Calculated properties

| compound | system | method | mean distance between bonded ruthenium and chlorine atoms [Å] | mean distance between bonded ruthenium and carbon atoms [Å] | shortest non-bonded O...H distance between molecules [Å] | shortest H···H contact between neighboring molecules [Å] | shortest C···C contact between neighboring molecules [Å] | shortest non-bonded Ru...C distance between molecules [Å] |
|---|---|---|---|---|---|---|---|---|
| solid Ru(C5Me5)(CO)2Cl | molecular crystal, sp. gr. P-1, Z_prim = 2, one ordered configuration of the disordered crystal | rev-vdW-DF2 | 2.437 | 2.152 | 2.40 | 2.24 | 3.38 | 4.37 |